Calculated properties

Compound & Symmetry & System & Theory & Remark & Result \\
\hline
YZr2Pt9 & P4/mmm & W substituting for Zr, 1 in 4 & HISS & - & electronic density of states near the Fermi level (within about 0.4 eV) 0.144 states/eV per atom \\
TaMoN & P4/nmm & point defect Sc$_\text{Ta}$, 1 in 8 & PBEsol & - & electronic density of states near the Fermi level (within about 0.4 eV) 0.280 states/eV per atom \\
Nb$_{4}$AuZnC$_{2}$ & P$\bar{6}$m2 & neutral point defect V$_\text{Nb}$ (site 2 of 2), 32-atom cell & PBEsol & - & electronic density of states near the Fermi level (within about 0.4 eV) 0.542 states/eV per atom \\
Nb2VS6 & P-31m & - & r²SCAN+D3(BJ) & - & electronic density of states near the Fermi level (within about 0.4 eV) 0.437 states/eV per atom; electron spin polarization in an energy window around E$_{F}$ 23.02 %; max. atomic spin moment m$_{s}$ 1.631 μ_B; mixing enthalpy with respect to P$\bar{3}$m1 VS$_{2}$ and P$\bar{3}$m1 NbS$_{2}$ -12.48 meV per atom \\
Zr$_{3}$Ta$_{2}$AlC$_{2}$ & P3m1 & point defect Zn$_\text{Al}$, 1 in 4 & r2SCAN & - & electronic density of states near the Fermi level (within about 0.4 eV) 0.613 states/eV per atom \\
TiRuP & P31m & point defect Te$_\text{P}$ (next to 6 Ru and 3 Ti), 1 in 9 & r2SCAN & - & electronic density of states near the Fermi level (within about 0.4 eV) 0.597 states/eV per atom \\
Mg5Ag2Zn & Pbam & - & PBEsol & - & electronic density of states near the Fermi level (within about 0.4 eV) 0.296 states/eV per atom \\
φ-AgIn2 & I4/mcm & Au substituting for In, 1 in 16 & r2SCAN & - & electronic density of states near the Fermi level (within about 0.4 eV) 0.361 states/eV per atom \\
MgRh$_{3}$In$_{2}$ & P4/mmm & point defect Cd$_\text{In}$, 1 in 8 & OFR2 & - & electronic density of states near the Fermi level (within about 0.4 eV) 0.332 states/eV per atom \\
Hf$_{5}$Ru$_{4}$Zn & P4/mmm & - & optB88-vdW & - & electronic density of states near the Fermi level (within about 0.4 eV) 0.345 states/eV per atom \\
L21 Co$_{2}$FeAl & - & point defect Pt$_\text{Co}$, 1 in 16 & r2SCAN & doubtful & electronic density of states near the Fermi level (within about 0.4 eV) 0.270 states/eV per atom; electron spin polarization in an energy window around E$_{F}$ 28.10 % \\
Ti$_{3}$CuZn$_{2}$ & P4/mmm & neutral point defect H$_\text{i}$, 24-atom cell & optPBE-vdW & - & electronic density of states near the Fermi level (within about 0.4 eV) 1.078 states/eV per atom \\
LaAg$_{2}$Al$_{3}$ & P6/mmm & point defect Zr$_\text{La}$, 1 in 9 & PBEsol & - & electronic density of states near the Fermi level (within about 0.4 eV) 0.316 states/eV per atom \\
PdNiAuIn$_{2}$ & P3m1 & - & r²SCAN-L & - & electronic density of states near the Fermi level (within about 0.4 eV) 0.473 states/eV per atom \\
Pd$_{2}$P & P31m & point defect Cu$_\text{Pd}$ (11-fold site), 1 in 18 & PBEsol & - & electronic density of states near the Fermi level (within about 0.4 eV) 0.514 states/eV per atom \\
AuAg3In & R3m & Pb substituting for In, 1 in 7 & BEEF-vdW & - & electronic density of states near the Fermi level (within about 0.4 eV) 0.297 states/eV per atom \\